## Cs3AuO in P63/mmc, neutral Cs vacancy, 30-atom cell
r2SCAN meta-GGA results
average outward movement of the atoms coordinating the defect site: 0.257 Å
greatest distance moved by any host atom: 0.406 Å

## TaFe₄Zn in F4̄3m, #216, neutral vacancy on the tantalum sublattice (V_Ta), 24-atom cell
r2SCAN meta-GGA results
average outward movement of the atoms coordinating the defect site: -0.009 Å
greatest distance moved by any host atom: 0.067 Å

## ErCuSi in P63/mmc, neutral Si-on-Cu antisite, 24-atom cell
GGA-PBEsol results
average outward movement of the atoms coordinating the defect site: 0.029 Å
greatest distance moved by any host atom: 0.029 Å

## PdCuAsO in P4/nmm, #129, neutral vacancy on the palladium sublattice (V_Pd), 32-atom cell
r2SCAN meta-GGA results
average outward movement of the atoms coordinating the defect site: -0.329 Å
greatest distance moved by any host atom: 0.711 Å

## Ba₂Ga₃Al₄Ge in P4̄m2, #115, neutral vacancy on the gallium sublattice (V_Ga) (4-fold site), 40-atom cell
r2SCAN meta-GGA results
average outward movement of the atoms coordinating the defect site: 0.021 Å
greatest distance moved by any host atom: 0.073 Å

## TiNbRu₆ in P4/mmm, #123, neutral titanium antisite on the ruthenium site (Ti_Ru) (next to 8 Ru and 4 Ti), 32-atom cell
r2SCAN meta-GGA results
average outward movement of the atoms coordinating the defect site: 0.043 Å
greatest distance moved by any host atom: 0.190 Å

## MgTiPd₁₄ in P4/mmm, #123, neutral vacancy on the palladium sublattice (V_Pd) (site 1 of 5), 32-atom cell
r2SCAN meta-GGA results
average outward movement of the atoms coordinating the defect site: -0.024 Å
greatest distance moved by any host atom: 0.032 Å

## Pd₃Bi in Pmma, #51, neutral vacancy on the palladium sublattice (V_Pd) (site 2 of 4), 32-atom cell
r2SCAN meta-GGA results
average outward movement of the atoms coordinating the defect site: -0.031 Å
greatest distance moved by any host atom: 0.051 Å